Formula  Space group  Case  Method  Remark  Result
KScS2  P6_3/mmc, no. 194  -  DFT (LDA)  -  average electron effective mass 0.62 mₑ
HfZr2TaSe8  P2/m, no. 10  -  r2SCAN+rVV10  -  DOS within ~0.4 eV of EF 0.290 states/eV per atom
Tl4C2SeS5  C2  -  PET-MAD-S 1.6 (machine-learned potential)  -  V/N 26 Å3/atom
SrCaPd2Sn4Si2  C2, no. 5  using the SrCaPd2Ga4Si2 cell parameters  DFT-PBEsol  -  DOS within ~0.2 eV of EF 0.419 states/eV per atom
Ga4Al3Sb3As4  Imm2, no. 44  -  DFT-HSE06  -  calculated energy gap 1.0 eV
Mn3Pt2Pd5  P4/mmm, no. 123  -  PET-OMat-S (machine-learned potential)  -  C44 81.25 GPa; Poisson's ratio from the Hill-averaged bulk and shear moduli 0.239; polycrystalline longitudinal sound velocity 3.744 km s⁻¹; vt (polycrystal) 2.192 km s⁻¹; ΘD (elastic) 292.9 K
InGa3PNSb2  Pmm2, no. 25  -  r2SCAN-L  -  DOS within ~0.2 eV of EF 0.172 states/eV per atom
CaIn2I4  C2/m  -  DFT (LDA)  -  V/N 36 Å3/atom
Zr2PdMn3Al2  P3m1, no. 156  -  DFT-HSE06  -  magnetic moment per atom 1.3 μB/atom
Nb2Fe3Mo  R-3m  -  r2SCAN+rVV10  -  formation energy 0.2 eV/atom
C26H10F2N4S2  P-1, no. 2  at 4 GPa  r2SCAN+D3(BJ)  doubtful: the cell isn't fully relaxed  calculated minimum vertical band gap 0.542 eV
Li3SbS3  R-3, no. 148  (0001) in-plane biaxial strain of +2%, no out-of-plane cell relaxation  DFT-PBEsol  -  directional harmonic mean hole mass ⟨1/mh*⟩⁻¹ 1.048 mₑ; E_strain 3.136 meV/atom; ⟨σ∥⟩ (tension positive) 1.351 GPa
RuCo2IrRh2Al6  Pmm2, no. 25  17% unlike-species pairs, Pmm2 ordering  MACE-MPA-0 (machine-learned potential)  -  V/N 13 Å3/atom
In6N4PAs  P3m1, no. 156  at 4 GPa  DFT-HSE06  -  V/N 18 Å3/atom
ErAgTe2  P-42_1m, no. 113  at 4 GPa  DFT-PBEsol  doubtful  DOS within ~0.2 eV of EF 1.617 states/eV per atom
MgLaNi2Sb2  P-3m1, no. 164  -  DFT-HSE06  doubtful: it includes the strain energy of another functional's geometry  formation energy -0.8 eV/atom